Calculated properties

At the r²SCAN level, CaMnSn (P4/nmm) shows a maximum local moment m_max of 4.13 μ_B, a saturation magnetic polarisation J_s of 0.00 T and a min(E_non-FM) − E_FM of -219 meV per magnetic atom.
At the r²SCAN+U level, tetragonal Mg15NiO16 (P4/mmm, #123) shows a maximum local moment m_max of 1.66 μ_B, a saturation magnetic polarisation J_s of 0.00 T and a min(E_non-FM) − E_FM of -84 meV per magnetic atom.
According to r²SCAN+rVV10, tetragonal Rb2(OH)I (P4mm, #99) has a shear modulus of 9 GPa and a Young's modulus of 21 GPa.
At the r²SCAN level, cubic Y4Si3(411) surface (I-43d, #220) shows a surface energy per unit area of 1.43 J m⁻².
According to r²SCAN+rVV10, orthorhombic Ag2Ru3Te6S (Pmn21, #31) has a formation energy per atom of -0.26 eV per atom.
At the r²SCAN with the gap of HSE06, with independent particles level, monoclinic PbBi2MgTi2O9 (Cm, #8) shows a maximum principal index of refraction at λ = 450 nm of 2.43.
At the the Bethe-Salpeter equation (on r²SCAN's bands) level, SrSeO3 (P21/m) shows an E_b^BSE (lowest singlet exciton) of 1.010 eV, an energy offset ΔE of the lowest optically bright exciton from the lowest singlet state of 0.000 meV, a splitting between the lowest singlet and the first non-dark singlet of 0.000 meV, a total oscillator strength of the lowest bright exciton of 0.84 per nm³, a lowest bright exciton oscillator strength for optimally polarised light of 2.5 per nm³ and a singlet–triplet exchange splitting of the lowest exciton of 774.4 meV.
According to HSE06, HgZnSn2P4 (I-4) (temperature: 300) has a lattice contribution to the thermal conductivity at 300 K, maximum over all directions (Boltzmann transport, HSE06) of 9.26 W m-1 K-1, an average isotopically pure lattice thermal conductivity at 300 K (BTE, HSE06) of 9.51 W m-1 K-1, a Γ_4ph/Γ_total of heat-carrying phonons (HSE06, 300 K) of 18 %, a Λ_50 at 300 K (phonon BTE, HSE06) of 176.8 nm, a κ_lat (a axis, 300 K, HSE06 BTE) of 9.26 W m-1 K-1 and a HSE06-BTE κ_l ∥ b at 300 K of 9.26 W m-1 K-1.
At the r²SCAN level, tetragonal ordered Cs2Mg0.5Zn2.5Te4 (P-42m, #111) shows a density ρ of 5.03 g/cm3, a signed distance to the hull of all other phases (positive above) of 26 meV per atom and an E_coh of 2.57 eV per atom.
At the r²SCAN level, MgAs2O6 (P-31m) shows a proportion of the positive part of the thermal expansion coefficient α at 300 K cancelled by phonons with Grüneisen parameter γ < 0, from the r2SCAN functional of 0.00 % and a fully quasi-harmonic mean linear thermal expansivity at T = 300 K computed with r2SCAN of 8.6 ppm/°C.
According to r²SCAN, with HSE06's ε∞, monoclinic Cu(BF4)F (P21/c, #14) has an ε(0) of 4.0.
According to r²SCAN+rVV10, orthorhombic LiMgPdAgSb2 (Pmm2, #25) has a density ρ of 6.47 g/cm3, a signed distance to the hull of all other phases (positive above) of 60 meV per atom, an E_coh of 3.21 eV per atom and a total DOS at the Fermi energy of 0.37 per eV per atom.
At the r²SCAN level, rhombohedral LiTi3C2O2 (R-3m, #166) (spin-orbit: if heavy) shows a r2SCAN square-wire resistivity ρ (w = 8 nm, T = 300 K, any SOC correction included) of 21.4 μΩ-cm.
At the r²SCAN+U level, monoclinic Zn3NiO4 (Cm, #8) shows an average volume per atom of 11.8 Å³/atom.
According to r²SCAN+rVV10, Cd2ZnSe2S (Cmc21) has a magnetic moment per atom of 0.00 μ_B/atom.
According to r²SCANh, delafossite CuTaN2 (R-3m) has a computed minimum vertical gap between the valence and conduction bands of 1.60 eV, a density ρ of 9.17 g/cm3 and a signed distance to the hull of all other phases (positive above) of 136 meV per atom.
At the r²SCAN level, monoclinic Mn5FeAs4 (C2/m, #12) shows a compression modulus of 75 GPa.
According to AMSET without the carriers' screening of phonons (r²SCAN's bands fitted to HSE06's, with spin-orbit coupling), rhombohedral Sc3InS6 (R3, #146) has an AMSET-calculated hole mobility μ_h at 900 K of 3 cm² V⁻¹ s⁻¹, a peak thermoelectric power factor (PF) for holes calculated with AMSET at 900 K of 6.5 μW/(cm K²), a thermoelectric power from AMSET for 10¹⁹ holes/cm³ at 900 K of 505 μV/K, a ZT_max (p-type, T = 900 K, κ_ph assumed) of 0.45, a hole mobility μ_h at 900 K along the second-highest-mobility axis (AMSET) of 2 cm² V⁻¹ s⁻¹ and a 1/τ_POP (holes, pure crystal, 900 K) of 425.7 per ps.
According to r²SCAN, rhombohedral SrAl2GeO6 (R-3, #148) has a magnetic moment per atom of 0.00 μ_B/atom.
At the r²SCAN level, Sc3InO6 (Ibca) shows a formation energy per atom of -3.33 eV per atom.
According to r²SCAN, orthorhombic Ca2Si (Pnma) has an average volume per atom of 27.5 Å³/atom.
According to r²SCAN, monoclinic Y2HfN3 (C2/m, #12) has a magnetic moment per atom of 0.00 μ_B/atom.
According to r²SCAN with spin-orbit coupling, cubic CaPb3Se3S (Pm-3m, #221) has an E_inv (r2SCAN, negative for inverted bands) of -0.01 eV.
At the r²SCAN+rVV10 level, cubic NdIrTe (F-43m, #216) shows an average volume per atom of 24.4 Å³/atom.
According to r²SCAN+rVV10, tetragonal HgIn4Br5 (P4/m, #83) has a formation energy per atom of -0.58 eV per atom.
At the r²SCAN+U level, monoclinic FeV2O6 (C2/c, #15) (remark: the magnetic order is undecided) shows a magnetic moment per atom of 0.44 μ_B/atom.
At the r²SCAN with independent particles and HSE06's gap, at 546 nm level, triclinic Li5Nb5WO18 (P1, #1) (gap: HSE06, wavelength: 546, thickness: 500) shows a refractive index n at 546 nm (below the direct band gap) of 2.11 and a birefringence at 546 nm (if below the direct band gap) of 0.274.
According to DD-RSH-CAM with spin-orbit coupling, tetragonal Tl8SeSBr4 (I-4, #82) has a computed energy gap of 1.90 eV.
According to r²SCAN, triclinic SiPO3N(110) surface (P1, #1) has a surface energy per unit area of 1.56 J m⁻².
At the r²SCAN level, cubic Sc2Ni20ZnB6 (Fm-3m, #225) shows an average volume per atom of 9.9 Å³/atom.
At the Boltzmann equation in r²SCAN+U level, NiAlBO4 (Pnma) (temperature: 300) (remark: without scattering by spins) shows an average lattice thermal conductivity at 300 K (r2SCAN+U) of 17.2 W m-1 K-1, a κ_lat along the lowest-conductivity axis (T = 300 K, BTE, r²SCAN+U) of 11.39 W m-1 K-1 and a r2SCAN+U Boltzmann-transport phonon thermal conductivity anisotropy factor (highest/lowest direction) at T = 300 K of 1.79.
According to r²SCAN, monoclinic Cs3CuSiTe3Se (Cm, #8) has a density ρ of 4.33 g/cm3, a signed distance to the hull of all other phases (positive above) of 33 meV per atom and an E_coh of 3.09 eV per atom.